Computed values

compound	case	functional	remark	initial-state Ga 1s core-level binding energy shift relative to the Ga average in the defect-free film [eV]	defect-induced initial-state shift in the Ga 1s binding energy of the same atom [eV]
InGaZnO₄ in a low-density amorphous state at 4.75 g/cm³	Ga atom (with a share of the trapped electrons; neighbours O at 1.94, 1.97 and 1.98 Å; nearest metal Zn at 2.55 Å; 1.5 Å from the defect) at an O vacancy (charge 0; the missing O was bonded to 1 Ga and 2 Zn; nearest metals Ga at 1.5 Å, Zn at 1.7 Å, Zn at 2.8 Å, In at 3.1 Å and Ga at 3.6 Å)	r²SCAN	not checked against measurements; a learned potential made the glass; with the core hole its sign may differ	0.34	-0.06